Simulation summary

Formula & Case & Method & Remark & αzz/ε_0 (out-of-plane electronic polarizability per area, from the slope of potential step vs. field) [angstrom] \\
\hline
a 3-layer stack of H-MoTe2 in AbA BcB AbA stacking & sites lettered from the bottom, anions in capitals, in an applied vertical field D/ε0, positive upward, atoms held fixed & r²SCAN+rVV10 & not checked against measurements & 18.89 \\
a bilayer of α-In2Se3 (fourfold side up) on α-In2Se3 (fourfold side down) in AbBcA BaCcB stacking & sites lettered from the bottom, anions in capitals, in an applied vertical field D/ε0, positive upward, atoms held fixed & LDA & not checked against measurements & 17.19 \\
a parallel bilayer of MoSe2 in AbA BcB stacking & sites lettered from the bottom, anions in capitals, in an applied vertical field D/ε0, positive upward, atoms held fixed & LDA & not checked against measurements & 11.26 \\
R-stacked MoSe2(top)/WSe2(bottom) bilayer in the AbA CaC registry & sites lettered from the bottom, anions in capitals, strained to a common lattice, in an applied vertical field D/ε0, positive upward, atoms held fixed & LDA & not checked against measurements & 11.24 \\
an antiparallel bilayer of WS2 on MoS2 in AbA CbC stacking & sites lettered from the bottom, anions in capitals, strained to a common lattice, in an applied vertical field D/ε0, positive upward, atoms held fixed & r²SCAN+rVV10 & not checked against measurements & 10.20 \\
few-layer MoS2 (N = 3) with an AbA-BcB-CaC stacking pattern & sites lettered from the bottom, anions in capitals, in an applied vertical field D/ε0, positive upward, atoms held fixed & HSE06 on r²SCAN+rVV10 geometries & not checked against measurements & 15.21 \\
4-layer WS2 with AbA BcB CaC AbA stacking & sites lettered from the bottom, anions in capitals, in an applied vertical field D/ε0, positive upward, atoms held fixed & rev-vdW-DF2 & not checked against measurements & 20.80 \\
4-layer stack of BN in Ab Bc Ca Ab stacking & sites lettered from the bottom, anions in capitals, in an applied vertical field D/ε0, positive upward, atoms held fixed & r²SCAN+rVV10 & not checked against measurements & 8.22 \\
an antiparallel bilayer of SnSe2 in AbC AcB stacking & sites lettered from the bottom, anions in capitals, in an applied vertical field D/ε0, positive upward, atoms held fixed & LDA & not checked against measurements & 10.82 \\
an antiparallel bilayer of PtS2 in AbC AcB stacking & sites lettered from the bottom, anions in capitals, in an applied vertical field D/ε0, positive upward, atoms held fixed & LDA & not checked against measurements & 9.07 \\
a 3-layer stack of InSe in AbbA CaaC AbbA stacking & sites lettered from the bottom, anions in capitals, in an applied vertical field D/ε0, positive upward, atoms held fixed & LDA & not checked against measurements & 21.90 \\
bilayer 3R-WSe2 with stacking sequence AbA-BcB from bottom to top & sites lettered from the bottom, anions in capitals, in an applied vertical field D/ε0, positive upward, atoms held fixed & LDA & not checked against measurements & 11.23 \\
vdW bilayer of GaS with zero twist angle and AbbA BccB stacking & sites lettered from the bottom, anions in capitals, in an applied vertical field D/ε0, positive upward, atoms held fixed & LDA & not checked against measurements & 12.62 \\
two-layer SnS2 with antiparallel alignment and atomic planes ordered AbC AcB from bottom to top & sites lettered from the bottom, anions in capitals, in an applied vertical field D/ε0, positive upward, atoms held fixed & LDA & not checked against measurements & 9.77 \\
parallel-stacked bilayer MoSi2N4 (AbBcBbA BcCaCcB) & sites lettered from the bottom, anions in capitals, in an applied vertical field D/ε0, positive upward, atoms held fixed & rev-vdW-DF2 & not checked against measurements & 15.67 \\
CuInP2S6-type monolayer of CuInP2S6 in its polar form & the polar form is taken with its dipole pointing up, in an applied vertical field D/ε0, positive upward, atoms held fixed & HSE06 on r²SCAN+rVV10 geometries & not checked against measurements & 5.04 \\